Simulation summary

| compound | space group | system | functional | remark | result |
|---|---|---|---|---|---|
| Ni₅Cu₂ | Immm, No. 71 | - | PET-OMat-S (machine-learned potential) | - | bulk modulus 189 GPa |
| Zr₄PbC₂Se | P6̄m2, No. 187 | - | MACE-MPA-0 (machine-learned potential) | - | elastic constant C44 60.91 GPa; Poisson's ratio (Hill average) 0.271; longitudinal speed of sound in a polycrystal 5.263 km/s; transverse speed of sound in a polycrystal 2.949 km/s; elastic Debye temperature 375.6 K |
| Li₃MoO₃H₃ | R3, No. 146 | - | PET-OMAD-S (machine-learned potential) | - | bulk modulus 47 GPa |
| Ta2Co8NiGa | P3m1 | - | r²SCAN | - | net moment 0.92 μB per atom |
| Bi2O2ClBr | - | sheet, +1% biaxial strain in its plane | DFT-LDA | doubtful | electron affinity 5.40 eV |
| UBi₂O₆ | P3̄m1, No. 164 | +1.5% isotropic strain within the (0001) plane | DSH | - | calculated smallest direct gap 3.783 eV |
| B2 IrAl | Pm3̄m, No. 221 | +0.75% isotropic strain within the (111) plane | DFT-LDA | doubtful | density of states within about 0.2 eV of the Fermi level 0.311 states/eV per atom; mean Fermi velocity 4.164 10⁵ m/s |
| Nb₅Ru | P4/mmm, No. 123 | - | r²SCAN | - | density of states within about 0.2 eV of the Fermi level 0.732 states/eV per atom |
| InGaMgSe₄ | R3m, No. 160 | - | r²SCAN | - | elastic constant C44 12.58 GPa; Poisson's ratio (Hill average) 0.307; longitudinal speed of sound in a polycrystal 3.642 km/s; transverse speed of sound in a polycrystal 1.921 km/s; elastic Debye temperature 216.1 K |
| β-aluminum titanate | - | +2% strain applied along the [001] axis | MACE-MPA-0 (machine-learned potential) | - | volume 10.6 Å³ per atom |
| TiNiAgAl | F4̄3m, No. 216 | - | HSE | - | energy of formation -0.15 eV per atom |
| Fe₂CdSi | P4/mmm, No. 123 | - | GGA-PBEsol | - | energy of formation -0.10 eV per atom |
| Cu₂Ag | P6₃/mmc, No. 194 | - | GGA-PBEsol | - | volume 13.5 Å³ per atom |
| RuPt4Ni3Si4 | Pm | - | SevenNet-0 (machine-learned potential) | - | volume 13.2 Å³ per atom |
| SiGe₅O₁₂ | Cm, No. 8 | under 3 GPa | r²SCAN | - | calculated smallest direct gap 4.376 eV |
| Co₃AuNi₄ | Cm, No. 8 | - | HSE | - | net moment 1.17 μB per atom |
| Ti₂Cr₆C₄AsP₃ | Cm, No. 8 | - | r²SCAN | doubtful | density of states within about 0.4 eV of the Fermi level 0.460 states/eV per atom; spin polarisation near the Fermi level 27.29 %; largest spin moment on one atom 2.118 μB |
| niobium gallium carbide MAX phase | - | +1% strain applied along the [0001] axis | HSE | - | calculated band gap 0.00 eV |
| C₁₈H₁₀Te₄ | P1̄, No. 2 | under 3 GPa | PET-OMat-S+D3(BJ) (machine-learned potential) | - | volume 10.8 Å³ per atom |
| La₂Ru₃CoZn₄ | P4̄m2, No. 115 | - | r²SCAN | doubtful | net moment 0.15 μB per atom |
| BaCdO₂ | P4/nmm, No. 129 | - | HSE | - | onset of strong absorption (10 per μm) 3.865 eV; reflectance at 589 nm 12.33 %; refractive index at 589 nm 2.083; extinction coefficient at 589 nm 0.000; refractive index at 193 nm 2.333; extinction coefficient at 193 nm 0.720 |
| NaScTe₂ | R3̄m, No. 166 | - | PBEsol+U | - | hole mass (harmonic mean over directions) 0.257 m_e |
| Fe₃Pt₂Co₅ | P4/mmm, No. 123 | - | r²SCAN | - | calculated band gap 0.00 eV |
| Na₂GaI₃ | C2/m, No. 12 | ordered C2/m structure | GGA-PBEsol | - | energy of formation -1.08 eV per atom |
| NbSnS₂Se₂ | P3̄m1, No. 164 | - | r²SCAN+rVV10 | - | energy of formation -0.76 eV per atom |
| corundum-type Mg4Ta2O9 | P-3c1 | P-3c1 order with 50% unlike pairs | HSE | - | calculated smallest direct gap 5.908 eV |
| COTe | R3m, No. 160 | - | PBEsol+D3(BJ) | - | bulk modulus 9 GPa |
| Ni₄Si | P4/nmm, No. 129 | - | r²SCAN | - | net moment 0.16 μB per atom |
| Ti₂PtNiSi₂ | R3m, No. 160 | -1.2% strain applied along the [112̄0] axis | r²SCAN | - | mean transverse strain 0.348 % |
| NaHgF₃ | R3c, No. 161 | - | r²SCAN | doubtful | hole mass (harmonic mean over directions) 3.065 m_e |
| Sc₂BiSe | Pmmn, No. 59 | - | GGA-PBEsol | - | volume 22.8 Å³ per atom |
| Hf₄GaO₈ | F4̄3m, No. 216 | - | HSE12 | - | volume 15.0 Å³ per atom |